First-principles data

Compound	System	Method	Remark	O-Y distance of the target bond in the product [angstrom]
fluorinated bixbyite Y2O3(111), F areal density 3.1 × 10¹⁴ cm⁻²	ligand transfer F* + Hacac → acac* + HF, which hands acac to a top Y atom (originally bonded to 3 O and 3 F), A = 1.94 nm² per surface cell	r2SCAN+rVV10	the ligand ends on another atom	4.08